ScMnRh₂ (space group #123) / PET-OMat-S (machine-learned potential) / elastic constant C44: 75.40 GPa / Poisson's ratio (Hill average): 0.309 / longitudinal speed of sound in a polycrystal: 5.224 km/s / transverse speed of sound in a polycrystal: 2.748 km/s / elastic Debye temperature: 368.3 K